Simulation summary

- single-silanol-terminated (101) surface of α-cristobalite SiO2 with a hydroxyl density of 4.9 nm⁻², etch step (*O)SnF3 + H2O(g) → *OH + SnF3(OH)(g) (H2O breaking the last Sn-O back bond; once the site has reacted with 2 HF; Sn in place of the reacting Si atom; the site also has a dative bond to *OH), A_cell = 1.63 nm²: r²SCAN+rVV10 (remark: other bonds change too; the saddle may be that of another motion) zero-point correction to the activation barrier (from the adsorbed state) -0.02 eV, zero-point correction to the transition-state energy (relative to the separated reactants) 0.11 eV